formula  symmetry  theory  remark  enthalpy of formation [eV atom⁻¹]
Mn2FeNi9  P-3m1  optB88-vdW  doubtful: it includes the strain energy of another functional's geometry  -0.10
ZrMo2Se8  P-3m1  r²SCAN+D3(BJ)  -  -0.37
AlB5N6  R3  PET-OMAD-S (machine-learned potential)  -  -1.22
SrZnAsF  P4/nmm  PET-MAD-S 1.6 (machine-learned potential)  -  -2.14
NaKH2  R3m  MS2  -  -0.20
Ba3Bi2  R-3  mBEEF  doubtful: it includes the strain energy of another functional's geometry  -1.08
Hf4PtRh  P4/mmm  r²SCAN  -  -0.72
IF  P2_1/c  vdW-DF-cx  doubtful: it includes the strain energy of another functional's geometry  -1.11
Zr5VN6  P-3m1  LDA  not the ground state; doubtful: it includes the strain energy of another functional's geometry  -2.01
K2Li2ThS4  C2/m  r²SCAN+D4+SOC  -  -1.86
MgAuAgIn  F-43m  r²SCAN  -  -0.30
TaV3Ga2C2  P3m1  PBEsol  -  -0.58
NaIrS2  P-3m1  mBEEF  -  -0.74
Ag2ZrP2  P-3m1  PET-OMat-S (machine-learned potential)  -  -0.44
Ca2AlBiO6  I4/m  SCAN  doubtful: it includes the strain energy of another functional's geometry  -2.49
Ba2YAg5S6  C2/m  optB88-vdW  doubtful: it includes the strain energy of another functional's geometry  -1.21
KSrBiI6  P312  r²SCAN+SOC  -  -1.37
Y2Sc6O  Fm-3m  PBEsol  -  -0.60
CaCe2ZrO6  R-3  PBEsol  -  -3.26
CsSbSTe  R3m  PBEsol+D3(BJ)  doubtful: it includes the strain energy of another functional's geometry  -0.65
PbRuTeO6  P312  LDA  doubtful: it includes the strain energy of another functional's geometry  -1.36
CaZn5P4  P-3m1  HSE06  -  -0.47
Ta2CoIr3  R-3m  SevenNet-0 (machine-learned potential)  -  -0.42
LiGeP  R3m  RPA@r²SCAN  -  -0.35
MgCd3Se3S  R3m  WC  -  -0.76
PtAg2Cu  Cmmm  LDA  -  0.04
NaCd2AlSe3S  Cm  LDA  -  -0.82
Ti6Cd2Cu  Fmmm  optPBE-vdW  -  -0.05
Zr5AlC2  P-6m2  r²SCAN  -  -0.66
In2Ga5N4As3  Cm  HSE06  -  -0.13
V4CoZn  P4/mmm  PET-OMat-S (machine-learned potential)  -  -0.03
CsRb2InBr4  P2/m  vdW-DF-cx  -  -1.68